| formula | system | functional | remark | log10(k1/s⁻¹), forward step, T = 200 °C | log10(k1/s⁻¹), forward step, T = 300 °C | log10(k1/s⁻¹), forward step, T = 400 °C | log10 of the backward rate constant in site⁻¹ s⁻¹ at 300 °C and unit coverages |
|---|---|---|---|---|---|---|---|
| O-transfer step from adsorbed CCCHO to the Ir(100) surface, CCCHO* → CHCC* + O* | - | harmonic transition-state theory on optB88-vdW//rev-vdW-DF2 | the same calculation in rev-vdW-DF2 missed its lab check on barriers | 4.6 | 6.0 | 7.1 | 8.2 |
| decomposition of NH3* to NH2* + H* on the (10-15) surface of ruthenium precovered with ethylbenzene at 1.8 molecules per square nanometer | 1.69 nm² cell, PhEt: ethylbenzene | harmonic transition-state theory on rev-vdW-DF2 | this method missed its lab check on clean surfaces' barriers | 4.4 | 5.9 | 7.0 | -1.3 |